Calculated properties

Formula	Space group	System	Functional	Remark	Result
the aqueous cleavage of the Zr-O bond of Zr(OH)3-OSi(OH)3 (a cluster model of a silicate of Zr) by OH⁻	-	3 further explicit waters, etchant at 1 mol/L, hydrolysis	PBE0-D3(BJ)/SMD//B3LYP-D4	this method missed its lab check; the metal has fewer neighbors than in many solids, so may react far more easily than its film; the metal may hold too few waters; ωB97M-V's barriers on metals are below measured ones; forms with a further bridge, which can be much lower, were left out	Gibbs free energy barrier at 25 °C (largest rise from the reactants or any preceding minimum) 39.0 kJ mol⁻¹; log10 of the Eyring rate constant per bond (s⁻¹) at 25 °C and 1 M etchant 6.0
Mo(CO)2* dissociation into Mo(CO)* and CO* on N-precovered Mo(321) (10.8 N/nm²)	-	slab area 1.11 × 10⁻¹⁴ cm² per cell	harmonic transition-state theory on rev-vdW-DF2	this method missed its lab check on clean surfaces' barriers; the surface itself rearranges; the layer rearranges into a higher form than its reference, and a lower one may exist; the layer has a lower arrangement that the search missed; the search may have missed a lower arrangement of the layer; only an estimate, as no saddle converged	log10 k_f(200 °C) in s⁻¹ 5.3; log10 k_f(300 °C) in s⁻¹ 6.6; log10 k_f(400 °C) in s⁻¹ 7.4
uncovered Ru(0001) compared with hydroxyl-covered monoclinic ZrO2(-111), bridging OH density 4.5 nm⁻²	-	initial uptake of tricarbonyl(trimethylenemethane)ruthenium after the inhibitor trimethoxy(propyl)silane (100 Pa; a layer with a one-molecule gap in each cell wherever it stays), precursor pressure of 10 Pa	transition-state theory on rev-vdW-DF2//r2SCAN+rVV10 (no better than guessing on published processes)	this method missed its lab check on sticking probabilities; first steps on ideal surfaces, not a film's selectivity; the limits are for a further step that takes 1 s or no time; this approach missed its lab check on selectivity; uptake on Ru(0001) may be too high; uptake on ZrO2 may be too low	lower bound on log10 of the ratio of uptake rates, Ru(0001) to ZrO2, at 150 °C 8.0; lower bound on log10 of the ratio of uptake rates, Ru(0001) to ZrO2, at 250 °C 7.4; lower bound on log10 of the ratio of uptake rates, Ru(0001) to ZrO2, at 350 °C 6.9; upper limit of log10 of the uptake rate on Ru(0001) over that on ZrO2 at 150 °C 16.7; upper limit of log10 of the uptake rate on Ru(0001) over that on ZrO2 at 250 °C 14.7; upper limit of log10 of the uptake rate on Ru(0001) over that on ZrO2 at 350 °C 13.0
clean Si(111)-2×2 with adatoms	-	band of the wag of BH2 bonded to Si (one mode per cell) at the reacting site after the step BH3(g) → BH2* + H* (at an adatom and the nearest rest atom (bare Si and bare Si)), computational cell 1.5 nm² in area	rev-vdW-DF2	not checked against measurements; the product may have lower forms	surface-normal component of the infrared intensity per cell 2.7 km/mol
Co(iPr-amd)2 adsorbed on Co/Si-terminated CoSi2(110)	-	iPr-amd: N,N'-diisopropylacetamidinate	r2SCAN+rVV10//rev-vdW-DF2	the same calculation in rev-vdW-DF2 missed its lab check on binding energies; may be bound too weakly, as this method favours another spin	ΔG_ads (harmonic approximation, 200 °C, 10 Pa) -0.53 eV; ΔG_ads (harmonic approximation, 300 °C, 10 Pa) -0.15 eV; ΔG_ads (harmonic approximation, 400 °C, 10 Pa) 0.22 eV
Mo(110) (bare) against a-Si3N4 terminated by NH2 at 4.3 per nm² and NH at 4.3 per nm²	-	initial uptake of tricarbonyl(cycloheptatriene)molybdenum after the inhibitor pyridine (100 Pa; a full layer wherever it stays), precursor pressure of 10 Pa	transition-state theory on r2SCAN+rVV10 (no better than guessing on published processes)	this method missed its lab check on sticking probabilities; first steps on ideal surfaces, not a film's selectivity; one patch of a glass that a learned potential made; the slab has a lower form; this approach missed its lab check on selectivity; uptake on Mo(110) is rough	log10 of the uptake selectivity for Mo(110) over Si3N4 (ratio of rates) at 150 °C -22.2; log10 of the uptake selectivity for Mo(110) over Si3N4 (ratio of rates) at 250 °C -18.3; log10 of the uptake selectivity for Mo(110) over Si3N4 (ratio of rates) at 350 °C -15.6
gaseous SiCl3(NSi2H6)	-	name: trichloro(disilylamino)silane	ωB97M-V without VV10//ωB97X-D3(BJ)	-	μ 1.41 D
bimolecular gas-phase insertion step SiCl2 + WOF4 → WO(SiCl2F)F3	-	-	ωB97M-V//ωB97X-D3(BJ)	this method missed its lab check on activation energies	enthalpy barrier at 298 K with respect to the free reactants on the singlet potential energy surface -11.6 kJ mol⁻¹
t-HfO2:Mg (P42/nmc) with 6.25% Mg on the cation sublattice and 3.12% charge-compensating V_O on the O sublattice	-	epitaxial constraint: polar phase (111), biaxial strain +2%, orientation of lowest energy for this phase, 1 SQS, Hf30Mg2O62	LDA	not checked against measurements; the tetragonal cell is distorted, and is tetragonal only on average	average ion-clamped dielectric constant ε_∞ 5.00
SiO2(0001) α-quartz slab, initially clean with siloxane termination, following replacement of oxygen by fluorine (7.0 O nm⁻², 2 F for each)	-	reaction O(surface) + F2(g) → 2 F(surface) + 1/2 O2(g), periodic surface cell, 1.44 nm² in area	HSE06//r2SCAN+rVV10	not checked against measurements; a rebuilt layer, which a real surface needn't reach	mean energy change of the reaction on going from zero to this coverage -4.43 eV
third transition state in the aqueous cleavage of the Si-Si bond of Si(SiH3)2(OH)-SiH3 (a cluster model of silicon) by HF2⁻	-	4 further explicit waters, etchant at 1 mol/L, associative path; at this point: 2 H transfers	ωB97M-V/SMD//B3LYP-D4	-	net atomic charge of the silicon centre from intrinsic atomic orbitals 1.10 e; IAO partial charge of the leaving silicon atom -0.08 e
H2O2-mediated cleavage of the Ge–N bond in aqueous solution (O–O bond preserved, oxidised germanium nitride surface modelled as a Ge(OH)3-NHGe(OH)3 cluster)	-	3 additional explicit water molecules, 1 M etchant, associative pathway, not the lowest path found	LC-ωPBE-D3(BJ)/SMD//B3LYP-D4	this method missed its lab check	Gibbs free energy barrier at 25 °C (largest rise from the reactants or any preceding minimum) 64.0 kJ mol⁻¹
antipolar orthorhombic (Pbca) ZrO2 with Ba on 3.12% of the cation sites and compensating vacancies on 1.56% of the O sites	-	clamped to the polar phase's (001) plane at -3% biaxial strain, in its own lowest orientation, one quasi-random Zr31BaO63 cell	HSE06 on r2SCAN+rVV10 geometries	not checked against measurements	E_HOMO − E_HOMO(polar Pca2_1 film), anion-aligned -0.23 eV; conduction-band offset relative to the polar Pca21 film (anion-aligned) -0.19 eV
0.25 ML O(hcp)/Ru(0001)-(2×2)	-	Cl atom (in ClHSi; bonded to Si, and to Ru of the surface) of reacted SiH2Cl2 (split into ClHSi (on O and Ru), H (on Ru) and Cl (on Ru)), θ = 0.99 nm⁻²	RPBE ΔSCF on r2SCAN+rVV10 geometries	its lab check passed, but had no case like this; other products may be lower	Cl 2p3/2 binding energy (referenced to the Fermi level, calibrated to one measured line) 198.87 eV
InGaZnO4 (amorphous, low density, 5.53 g/cm³)	-	O atom (bonded to 1 In and 2 Zn; 3.50 Å from the defect) at an O vacancy holding one H (charge +1; as H on metal; the missing O was bonded to 1 Ga and 3 Zn; nearest metals Ga at 1.9 Å, Zn at 2.1 Å, Zn at 2.7 Å, Zn at 3.3 Å and Zn at 3.4 Å)	LAK on r2SCAN geometries	such values missed their lab check; a learned potential made the glass	¹⁷O quadrupolar coupling constant C_Q 3.40 MHz
WF6 on clean AlN(10-10)	-	molecular adsorption, coverage 1.08 nm⁻²	r2SCAN+rVV10	partly dissociated, with a bond stretched by over 18%; at best metastable, as a reacted form is lower in r2SCAN+rVV10	net QTAIM charge of the adsorbate -0.94 e; vacuum-level change caused by the adsorbate 0.69 eV
H–Ge(100)-2×1 (two H per dimer, one on each Ge)	-	ordered monolayer of the alkyne C10H18 (Ge-H* + R-C≡CH → Ge-CH=CHR*, R = octyl), surface density 3.13 molecules per nm², 1 in each cell	r2SCAN+rVV10 on rev-vdW-DF2 geometries	this kind of calculation missed its lab check; such changes were mostly too negative	surface-dipole contribution to the work function change on coating (vacuum-level step, no band bending) -0.78 eV
butanal adsorbed on β-Si3N4(0001) with 6.0 F and 6.0 NH per nm²	-	molecular adsorption, coverage 0.67 nm⁻²	HSE06-D3//r2SCAN+rVV10	not checked against measurements	E_ads (negative for stable adsorption) -0.62 eV
wurtzite (B4) ZnO with a bare (10-10) surface	-	N atom (in C2H6N; bonded to 2 C, and to 2 Zn of the surface; one of 2 alike) of the adsorbed product of the step Hf(NMe2)3* → Hf(NMe2)2* + NMe2* (earlier: Hf(NMe2)4 dissociates at its bond to NMe2), θ = 0.75 nm⁻²	PBEsol ΔSCF on r2SCAN+rVV10 geometries	not checked against measurements; the product may have lower forms	ΔE_B(N 1s) vs. N bonded to 2 C and 1 Hf in Hf(NMe2)4(g) 0.58 eV
CH3Cl adsorbed on Si/Ti-terminated C54-TiSi2(131) (axes a < b < c)	-	-	r2SCAN+rVV10//rev-vdW-DF2	the same calculation in rev-vdW-DF2 missed its lab check	adsorption energy (negative values indicate binding) -1.01 eV; energy of formation from CH4(g), HCl(g) and H2(g) -0.07 eV
Pca2₁ HfO2 with La on 3.12% and Ta on 3.12% of the cation sites	-	zero stress, single Hf30LaTaO64 SQS, single domain, axis 1 ∥ long axis, axis 3 ∥ P (fluorite reference)	LDA	not checked against measurements	piezoelectric modulus e33 -1.58 C m⁻²; piezoelectric modulus e31 -1.41 C m⁻²; piezoelectric modulus e32 -1.37 C m⁻²; piezoelectric modulus e15 -0.16 C m⁻²; piezoelectric modulus e24 0.74 C m⁻²
c-BAs	-	chromium interstitial defect	HSE06	a lower state may be missing; a charge may not be stable; this method missed its lab check	most positive thermodynamically stable charge state 2 e
amorphous In-Ga-Zn oxide (In:Ga:Zn = 5:1:3)	-	O atom (bonded to 2 In, 1 Ga and 1 Zn at 1.92 to 2.21 Å), defect-free, quenched sample 4	HSE06 on r2SCAN geometries	such values missed their lab check; a learned potential made the glass	¹⁷O quadrupolar coupling constant C_Q 1.60 MHz
formation of the SiFI2⁺/H⁻ ion pair in electron collisions with free SiHFI2 molecules	-	-	ωB97M-V//ωB97X-D3(BJ)	not checked against measurements	reaction threshold energy from thermochemistry at 0 K 10.50 eV
gas-phase reaction ZrMe4 + NH3 → ZrMe3(NH2) + CH4	-	-	PBE0-D3(BJ)	not checked against measurements	enthalpy of reaction at 298 K -110.3 kJ mol⁻¹; entropy change of the reaction at 298 K and 1 bar 9 J/(mol K)
Ir–F bond cleavage in adsorbed IrF on Ir(211), leaving Ir* and F*	-	-	rev-vdW-DF2	this method puts whole depositions too far uphill	reaction energy with each species adsorbed separately 0.41 eV
CoP2	P2_1/c	-	optB88-vdW//rev-vdW-DF2	not checked against measurements	formation energy (from solid Co and black phosphorus) -0.54 eV atom⁻¹
BN	F-43m	(111) coherent twin boundary, rotation twin, with 10×10²⁰ conduction electrons per cubic centimetre	r2SCAN	not checked against measurements	planar fault energy 137 mJ/m²
the gas-phase dissociative ionization e⁻ + tBu-dad → (CH3)2CNCHCHNC(CH3)3 + CH3⁺ + 2 e⁻	-	parent molecule: 1,4-di-tert-butyl-1,4-diazabutadiene	PBE0-D3(BJ)//ωB97X-D3(BJ)	-	reaction threshold energy from thermochemistry at 0 K 12.61 eV
neutral Cl atom interacting with a second neutral Cl atom in vacuum	-	lowest electronic state found, classical scattering, repulsive part of the potential, vs. center-of-mass energy	scalar-relativistic MP2	not checked against measurements; less sure, as one determinant describes the pair poorly	momentum transfer cross-section σ_mt at a collision energy of 3000 eV 0.356 Å²
aqueous ionization of [In(C6H6O7)(H2O)4]⁺ to [In(C6H5O7)(H2O)3] and H⁺ accompanied by H2O loss	-	ligand, in any protonation state: citrate	PBE0-D3(BJ)/SMD//B3LYP-D4 with no outer waters and a literature proton hydration energy	the same calculation in ωB97M-V/SMD missed its lab check; the method's mean absolute error on like measurements is 4.1 log units	−log₁₀ K_a (T = 25 °C) -3.0
Au at the Cu/β-Si3N4 coincidence phase boundary, (111) plane of Cu against (0001) plane of β-Si3N4	-	one impurity atom per 0.50 nm², near-coincidence match of 9:1 surface cells, in-plane rotation 0°, misfit accommodated by straining Si3N4 -0.3% and -0.3%	RPBE	not checked against measurements; an idealized interface, with no sites tried inside the Si3N4	lowest segregation energy, referenced to a substitutional site in bulk Cu (negative values favour segregation) -0.23 eV